With HSEsol, we obtain for TaV2 Laves phase (Fd-3m) a spin moment of Ta of 0.03 μB and a spin moment of V of 0.13 μB.
With revPBE+D3, we obtain for C14 Laves phase TaFe2 a spin moment of Ta of 0.09 μB and a spin moment of Fe of 1.20 μB.
Calculations on tantalum trichloride (TaCl3) (C2/m) with PBE0 yield a spin moment of Ta of 0.00 μB.